First-principles data

With r²SCAN, we obtain for Nb6RhSn in Pm-3, No. 200 a real part of the dielectric function at 633 nm of -8.8 and an imaginary part of the dielectric constant at a wavelength of 633 nm of 33.

Calculations on Sc3Rh2Al in P4/mmm, No. 123 with r²SCAN yield a real part of the dielectric function at 633 nm of -1.8 and an imaginary part of the dielectric constant at a wavelength of 633 nm of 16.